Simulation summary

We ran rev-vdW-DF2//r2SCAN+rVV10 on bis(cyclopentadienyl)cobalt adsorbed on a full inhibitor layer of bis(dimethylamino)dimethylsilane (bound by SiMe2(NMe2)2 + H* → SiC4H12N* + C2H7N; 0.7 per nm²) on methylated a-SiO₂ representing SiOCH, with surface densities of 2.8 nm⁻² for Si-CH₃ and 1.4 nm⁻² for OH (surface cell area 1.45 nm²) (remark: not checked against measurements; one patch of a glass that a learned potential made; the slab may have a lower form) and found that its adsorption energy for molecular (undissociated) adsorption, negative if favorable is -0.57 eV. When H2 adsorbed on a full inhibitor layer of butylphosphonic acid (bound by BuPO3H2 → PC4H10O3* + ½ H2; 5.7 per nm²) on bare ruthenium(0001) (surface cell area 1.57 nm²) is calculated with RPBE//r2SCAN+rVV10 (remark: r2SCAN+rVV10 missed its lab check on layers' densities and losses; includes a rearrangement of the surface), the adsorption energy for molecular (undissociated) adsorption, negative if favorable is -0.55 eV.